We ran r²SCAN on HSE06 geometries on a complex of a Si-for-Ga substitution and a Ga monovacancy in IGZO in P2/m, monoclinic (row-ordered Ga/Zn, q = -1, S = 1/2, approximately C1 symmetry) (remark: this charge is never the stable one) and found that its integrated spin density summed over all Ga sites is -0.01 electrons, its integrated spin density summed over all In sites is 0.00 electrons, its integrated spin density summed over all O sites is 0.95 electrons, its integrated spin density summed over all Si sites is 0.00 electrons and its integrated spin density summed over all Zn sites is 0.06 electrons.